Computed values

* monoclinic Br6Ca3Cl2Mg in C2/m: HSE06 hybrid DFT theoretical lowest direct bandgap 5.41 eV, theoretical band gap with SOC 5.33 eV
* monoclinic AlGeHf2 in P21/m: r2SCAN meta-GGA number of electrons in occupied 4p states per Ge atom 3.0, Ge 4p-band center vs. EF (occupied states) -3.64 eV